InSH [Pm, #6], +1% uniaxial strain parallel to [001] by SCAN+rVV10 -> electron effective mass m* 0.32 m₀
ZrGeO$_{4}$ (zirconium germanate) [P4/nbm, #125], +2% equibiaxial strain in (001), other strain components zero by r²SCAN+D3(BJ) (remark: doubtful) -> electron effective mass m* 1.79 m₀
C34H20F4O2 [P-1], at 4.5 GPa by rVV10 (remark: doubtful) -> electron effective mass m* 1.79 m₀
Zr$_{3}$TiO$_{8}$ [P$\bar{4}$3m, #215], (001) biaxial strain, ε = +1.2% by HSE06 (remark: doubtful: two programs disagree under PBEsol) -> electron effective mass m* 2.43 m₀
Li2TlGaSe4 [Aem2] by r²SCAN -> electron effective mass m* 0.24 m₀
M-type LuTaO4 [C2/c], +1% biaxial strain in the (100) plane by r²SCAN (remark: doubtful) -> electron effective mass m* 1.48 m₀
YAgSSe [P2$_{1}$, #4], at 6 GPa by r²SCAN -> electron effective mass m* 0.54 m₀
C$_{2}$N$_{2}$O$_{6}$S$_{2}$ [C2/c, #15], at 6 GPa by r²SCAN+rVV10 -> electron effective mass m* 2.66 m₀
Cu6TaVTe8 [P-4m2], +1% biaxial strain in the (110) plane by r²SCAN -> electron effective mass m* 1.26 m₀
CuPN$_{2}$ [I$\bar{4}$2d, #122], +1.6% equibiaxial strain in (100), other strain components zero by GLLB-SC -> electron effective mass m* 0.41 m₀
Zn2WMoN4 [P-6m2] by AM05 (remark: doubtful: the gap is so narrow that the bands may be inverted) -> electron effective mass m* 0.48 m₀
MgPb$_{4}$SSe$_{4}$ [I4/m, #87], +1% equibiaxial strain in (001), other strain components zero by SG4 -> electron effective mass m* 0.19 m₀
Ca$_{2}$HfO$_{4}$ [I4/mmm, #139] by MGGAC -> electron effective mass m* 0.53 m₀
MoTe$_{2}$ (molybdenum ditelluride) [P$\bar{6}$m2, #187], at 2 GPa by AK13 -> electron effective mass m* 0.66 m₀
Sr$_{5}$Bi$_{2}$OTe [P4/mmm, #123] by PBEsol -> electron effective mass m* 0.19 m₀
C$_{16}$H$_{12}$N$_{8}$O$_{2}$ [P$\bar{1}$, #2] by HSE06+D3 (remark: doubtful) -> electron effective mass m* 5.00 m₀